DFT results

*Ru(CH2CHCHCH2)(CO)3 → *Ru(CO)3 + *CH2CHCHCH2 on Ru(0001) (CH2CHCHCH2 precoverage 1.9 nm⁻²), lateral cell area: 1.59 nm²
functional: optB88-vdW//rev-vdW-DF2
remark: the same calculation in rev-vdW-DF2 missed its lab check on clean surfaces' barriers; a ligand is bound by another atom than usual
activation barrier relative to the adsorbed reactant: 0.97 eV

reaction Ni(EtCp)2* → Ni(cyclo[C(CHCH3)CHCHCHCH])(EtCp)* + H* on Ni/Si-terminated NiSi(111) precovered with 5.2 Cl per nm², lateral cell area: 1.54 nm²
functional: rev-vdW-DF2
remark: this method missed its lab check on clean surfaces' barriers; the layer rearranges into a higher form than its reference, and a lower one may exist; the search may have missed a lower arrangement of the layer
activation barrier relative to the adsorbed reactant: 0.85 eV
change in transition-state energy from the clean surface, with both energies relative to the gas: 0.62 eV

the reaction Mo(CH2CHCH2)Cp(CO)2* → Mo(CH2CHCH2)Cp(CO)* + CO* on Mo(110) precovered with 9.1 NH per nm², 1.75 nm² cell
functional: rev-vdW-DF2
remark: this method missed its lab check on clean surfaces' barriers; the layer has a lower arrangement that the search missed
activation barrier relative to the adsorbed reactant: 1.14 eV
saddle-point energy with respect to the gaseous reactant: -1.89 eV
change in transition-state energy from the clean surface, with both energies relative to the gas: 2.90 eV

reaction Rh(acac)(cod)* → Rh(CH3C(O)CHC(CH2)O)(cod)* + H* on Rh(211) precovered with 11.2 B per nm², 1.78 nm² cell, acac: acetylacetonate, cod: 1,5-cyclooctadiene
functional: rev-vdW-DF2
remark: this method missed its lab check on clean surfaces' barriers; the surface itself rearranges
activation barrier relative to the adsorbed reactant: 0.53 eV
saddle-point energy with respect to the gaseous reactant: -2.47 eV

the reaction Si2H6* → SiH3SiH2* + H* on Co/Si-terminated CoSi(100) precovered with 2.6 acac per nm², 1.56 nm² cell, acac: acetylacetonate
functional: RPBE//rev-vdW-DF2
remark: the surface itself rearranges; the layer rearranges into a higher form than its reference, and a lower one may exist; it may split as it lands; the reactant is unbound in this method, so this means little
activation barrier relative to the adsorbed reactant: 0.10 eV

scission of surface-bound Ir(CH2CH)(C2H4) into surface-bound Ir(C2H4) and CH2CH on Ir(100)
functional: RPBE//rev-vdW-DF2
activation barrier relative to the adsorbed reactant: 0.36 eV

reaction AlH(CH3)I* → AlHI* + CH3* on Al/Cu-terminated θ-CuAl2(101)
functional: rev-vdW-DF2
remark: this method missed its lab check
activation barrier relative to the adsorbed reactant: 0.67 eV
saddle-point energy with respect to the gaseous reactant: -0.98 eV

the reaction SiH3CH3* → CH3* + SiH3* on Ni-terminated δ-Ni2Si(100) (axes b < a < c) precovered with 2.9 CH2CHCH2 per nm², 1.05 nm² cell
functional: optB88-vdW//rev-vdW-DF2
remark: the same calculation in rev-vdW-DF2 missed its lab check on clean surfaces' barriers; the layer rearranges into a higher form than its reference, and a lower one may exist; the barrier may be too high, as the path starts above the reactants' lowest state; an earlier saddle may be higher
activation barrier relative to the adsorbed reactant: 1.26 eV
activation barrier for the back reaction starting from separately adsorbed products: 0.85 eV